Calculations on Sr2CaIrSe6 (space group P21/c) with OFR2 yield a density of states within about 0.4 eV of the Fermi level of 0.461 states/eV per atom.
With r²SCAN, we obtain for ordered Hf0.25Zr0.75CoPtIn (space group P-43m) (UUDD spin arrangement) a density of states within about 0.4 eV of the Fermi level of 0.277 states/eV per atom and a largest spin moment on one atom of 1.790 μB.
With optB88-vdW, we obtain for C12H16Cl2AuN4O2 (space group P-1) (at 4 GPa) (remark: doubtful: the average over energy may be far from the value at the Fermi level itself, and can even change the other way) a density of states within about 0.4 eV of the Fermi level of 0.073 states/eV per atom.
With r²SCAN, we obtain for ordered Ga1.25Al0.75NSb (space group R3m) a density of states within about 0.4 eV of the Fermi level of 0.242 states/eV per atom.
Calculations on YSi3 (space group I4/mmm) with SCAN yield a density of states within about 0.4 eV of the Fermi level of 0.343 states/eV per atom.
Calculations on NpSi2 (space group C2/c) (ε_[010] = +2.4%, uniaxial) with PBEsol yield a density of states within about 0.4 eV of the Fermi level of 1.867 states/eV per atom, a largest spin moment on one atom of 3.349 μB, an energy relative to the unstrained cell of 7.065 meV/atom and a uniaxial stress, positive in tension of 4.883 GPa.
With LAK, we obtain for Ru2Co3Si10 (space group R-3m) (at 5 GPa) a density of states within about 0.4 eV of the Fermi level of 0.352 states/eV per atom.
Calculations on Ti2MoCo6Ni3 (space group R3m) with PBEsol yield a density of states within about 0.4 eV of the Fermi level of 0.983 states/eV per atom, a shear modulus (Hill average) of 124.7 GPa, a Young's modulus (Hill average) of 320.4 GPa, an elastic constant C11 of 425.7 GPa, an elastic constant C12 of 169.9 GPa and an elastic constant C13 of 144.0 GPa.
Calculations on MgTi2O4 (space group Cmcm) (-1.5% (001) biaxial strain) with GFN1-xTB (tight binding) yield a density of states within about 0.4 eV of the Fermi level of 0.942 states/eV per atom, an energy relative to the unstrained cell of 3.003 meV/atom and a mean in-plane stress, positive in tension of -3.742 GPa.
Calculations on Nb3WFe2 (space group P4/mmm) (FM) with r2SCAN+SOC yield a density of states within about 0.4 eV of the Fermi level of 0.785 states/eV per atom, a largest spin moment on one atom of 2.135 μB and a largest orbital moment on one atom, in size of 0.057 μB.
With AM05, we obtain for Ag12CuIn3 (space group P4/mmm) (+2.4% uniaxial strain along [110]) a density of states within about 0.4 eV of the Fermi level of 0.286 states/eV per atom.
Calculations on NbZr3Se5Te3 (space group P3m1) with rVV10 yield a density of states within about 0.4 eV of the Fermi level of 0.552 states/eV per atom.